compound & symmetry & system & functional & surface energy γ [J/m2] \\
\hline
orthorhombic SiTe$_{2}$ (silicon ditelluride) & Ibam & (010)-oriented surface & DFT (r2SCAN) & 0.05 \\
tetragonal Ga$_{4}$SiS$_{4}$ & I$\bar{4}$ & (101)-oriented surface & DFT (r2SCAN) & 0.65 \\
rhombohedral Sc$_{3}$B$_{4}$O & R$\bar{3}$m & (0001)-oriented surface & DFT (r2SCAN) & 2.03 \\
trigonal Ba$_{8}$PtHf$_{7}$O$_{24}$ & P$\bar{3}$m1 & (10$\bar{1}$0)-oriented surface & r2SCAN+rVV10 & 1.53 \\
monoclinic NOF$_{3}$ (trifluoramine oxide) & Cc & (10$\bar{1}$)-oriented surface & r2SCAN+rVV10 & 0.09 \\
ZnB2Se4 (102) & I-4 & - & DFT-PBEsol & 0.50 \\
MoRuP2 & P63/mmc & (10-14) surface & DFT (r2SCAN) & 1.51 \\
CdZn3Se4 & P63mc & (21-30) surface & r2SCAN+rVV10 & 0.48 \\